At the BEEF-vdW level, the (11-20) surface plane of Cu3 Sn1 (space group P63/mmc) (13.7-Å-thick slab) shows a computed Eg of 0.00 eV. In the lab, bulk Cu3 Sn1 (phase not stated) shows a band gap of 0 eV (a metal, no gap).